Calculated properties

When interstitial H paired with Cu substituting for Ru in hexagonal Ru (space group P6<sub>3</sub>/mmc, No. 194) (96 atoms in the defect-free supercell) is calculated with r²SCAN, the pair separation r(Cu–H) for the most stable structure identified is 1.89 angstrom.